Computed values

nickel dioxide (NiO2) in R-3m
functional: r2SCAN+U
bulk modulus: 65 GPa

CuV2O6 in P-1
functional: GGA-PBEsol
bulk modulus: 41 GPa

Sr4GaSi3 in Pmm2
functional: r²SCAN
bulk modulus: 43 GPa

Ni5Cu6 in C2/m
functional: r²SCAN
bulk modulus: 186 GPa

Ag5Zn4In in P4/mmm
functional: r²SCAN
bulk modulus: 96 GPa

Y6P5 in C2/m
functional: r²SCAN
bulk modulus: 78 GPa

Ho6ScSe8 in Fm-3m
functional: r²SCAN
bulk modulus: 79 GPa

MgCd4Se5 in I-4
functional: r2SCAN+rVV10
bulk modulus: 53 GPa

MnGaAl in Amm2
functional: r²SCAN
bulk modulus: 93 GPa

Fe10OF19 in Amm2
functional: r2SCAN+U
bulk modulus: 113 GPa

BaGeS3 in P21/c
functional: r²SCAN
bulk modulus: 33 GPa

Zn2SbI in I-42d
functional: r²SCAN
bulk modulus: 32 GPa

Y4SiSe3 in I4/mmm
functional: r²SCAN
bulk modulus: 79 GPa

NbTe3 in P21/m
functional: r2SCAN+rVV10
bulk modulus: 41 GPa

TaMn2Pt9 in P4/mmm
functional: r²SCAN
bulk modulus: 242 GPa

Cu2ZrTe3 in C2/m
functional: r²SCAN
bulk modulus: 44 GPa